wurtzite AlN (space group P63mc), Ga on Al's site next to Sc on Al's site, charge 0 by r2SCAN → Bader charge of Al (mean over 2 atoms 3.9 Å from the defect's centre) 2.42 e, Bader charge of N (one atom 4.3 Å from the defect's centre) -2.41 e, Bader charge of Al (mean over 4 atoms 4.5 Å from the defect's centre) 2.41 e, Bader charge of Al (one atom 6.2 Å from the defect's centre) 2.41 e
AlAs, complex formed by C replacing As and O replacing As (C_As–O_As), net charge 0 e by r2SCAN → Bader charge of Al (one atom 4.0 Å from the defect's centre) 1.98 e, Bader charge of Al (one atom 4.2 Å from the defect's centre) 2.06 e, Bader charge of As (mean over 2 atoms 5.1 Å from the defect's centre) -1.99 e, Bader charge of As (mean over 2 atoms 5.5 Å from the defect's centre) -1.99 e, Bader charge of As (one atom 5.8 Å from the defect's centre) -1.99 e, Bader charge of Al (one atom 5.9 Å from the defect's centre) 1.99 e
bare, unpassivated (0001) surface of the α polymorph of Al2O3, surface Al atom (bonded to 5 O; 1.5 Å below the adsorbate-free surface's top heavy atom) beside the adsorbed product of the step BCl3 → BCl2* + Cl*, coverage 0.73 × 10¹⁴ cm⁻² by r2SCAN on r2SCAN+rVV10 geometries (remark: the product may have lower forms) → Bader charge of Al (ground state) 2.50 e, Bader charge of Al (with the core hole, counting its charge) 2.96 e
bare Ir(111), Al atom (in C4H10AlO; bonded to O and C, and to 2 Ir of the surface) of the adsorbed product of the step AlMe2(OiPr) → AlMe(OiPr)* + Me*, coverage 0.98 per nm² by r2SCAN on r2SCAN+rVV10 geometries (remark: the product may have lower forms) → Bader charge of Al (ground state) 2.21 e, Bader charge of Al (with the core hole, counting its charge) 1.74 e, adsorbate's gain of Bader electrons with the core hole (which overstates the charge transfer) 1.31